DFT results

Crystal	Symmetry	System	experiment	Method	Remark	Result
KCu4AsSe	R3m	-	-	LDA	-	formation energy -0.21 eV/atom
Bi3O2NBr2	Imm2	-	-	r2SCAN+rVV10	-	density 8.12 g/cm³; cohesive energy 3.26 eV/atom; states at Fermi level 0.10 per eV per atom
perovskite NdCrO3	-	-	ordered moment 2.6 μB (orthorhombic perovskite, for Cr, neutron diffraction)	PBE	4f moments left out	largest atomic moment 2.25 μB; magnetisation 0.00 T; lead of parallel spins over the best other order -71 meV per magnetic atom
Na2CoO3	Cmcm	-	-	r²SCAN	-	Debye mean of the sound speeds 3.25 km/s; highest sound speed in any direction 6.42 km/s; lowest sound speed in any direction 2.47 km/s; acoustic impedance of a polycrystal 15.1 MRayl; least lattice thermal conductivity at 300 K by Cahill's model 0.90 W/(m K)
V2CrBC2	Cmcm	-	-	r²SCAN	-	density 5.99 g/cm³; energy above competing phases 9 meV/atom; cohesive energy 6.25 eV/atom; states at Fermi level 0.43 per eV per atom
TiVF6	R-3	-	-	r2SCANh	-	net magnetic moment 0.38 μB/atom
MnVF6	P21/c	-	-	r²SCAN	-	density 3.55 g/cm³; energy above competing phases 7 meV/atom; cohesive energy 4.72 eV/atom; states at Fermi level 0.31 per eV per atom
RbPt2Ge2	I4/mmm	-	-	r²SCAN	-	density 8.62 g/cm³; cohesive energy 4.45 eV/atom; states at Fermi level 0.57 per eV per atom
KMnCl3	Imma	-	-	r2SCAN+U+rVV10	-	net magnetic moment 0.00 μB/atom
CaRh6As4	P-6m2	-	-	r²SCAN	-	formation energy -0.71 eV/atom
Ba2SnTcO6	Fm-3m	-	-	r²SCAN	-	largest atomic moment 1.70 μB; magnetisation 0.00 T; lead of parallel spins over the best other order -22 meV per magnetic atom
LiSr2AlO4	P21/m	-	-	PBE	-	volume 13.4 Å³/atom
Hg2MnPt3Se6	P-3m1	-	-	r²SCAN	-	largest atomic moment 3.90 μB; magnetisation 0.17 T; size of the spin polarisation at Fermi level 29 %; lead of parallel spins over the best other order 6 meV per magnetic atom
NaF2	P-1	-	-	r2SCAN+rVV10	-	bulk modulus 26 GPa
Ba2PbI6	P-3	-	-	vdW-DF-cx	-	volume 39.8 Å³/atom
CaY2Ni3Sb3	Imm2	-	-	PBE	-	volume 21.8 Å³/atom
AlSe6Br3	P-1	-	-	r2SCAN+D4	-	computed least direct gap 1.89 eV
(H3O)Cl3·H2O	P21/m	-	-	r2SCAN+D4	-	net magnetic moment 0.00 μB/atom
CsRbVO3	Amm2	-	-	r2SCAN+U	the magnetic order is undecided	largest atomic moment 0.75 μB; magnetisation 0.11 T; lead of parallel spins over the best other order 0.0 meV per magnetic atom
La2PdAs2	P63/mmc	-	-	r2SCAN+rVV10	-	formation energy -1.57 eV/atom
Ir3As2P4	P21/c	-	-	r²SCAN	-	density 9.77 g/cm³; cohesive energy 5.26 eV/atom
Na2Te	Fm-3m	-	-	r²SCAN	-	shear modulus 12.4 GPa; Young's modulus 31 GPa
Sr5PdSn4	P-1	-	-	r²SCAN	-	density 5.02 g/cm³; cohesive energy 3.35 eV/atom; states at Fermi level 0.26 per eV per atom
BaLaIn4	P63/mmc	no spin	-	r²SCAN	-	formation energy -0.63 eV/atom